Computed values

Crystal  Symmetry  Case  Functional  Remark  Result
α-Al2O3  R-3c  Zn on Al's site next to interstitial H, net spin 0 μB at charge 0 and 1 μB at charge -1, in a metastable form at charge 0  HSE  one charge is never the lowest (negative U); other motions may carry the capture; one vibration describes it poorly; from an extrapolated curve; such barriers missed their lab check, and real ones can be far lower  activation barrier for capture of a hole at charge -1, Marcus model 0.40 eV
monoclinic HfO2  P21/c  interstitial Ni, net spin 1 μB at charge +1 and 0 μB at charge 0  HSE  a lower electronic state was found; other motions may carry the capture; one vibration describes it poorly; the host also self-traps holes; such barriers missed their lab check, and real ones can be far lower  activation barrier for capture of a hole at charge 0, Marcus model 0.97 eV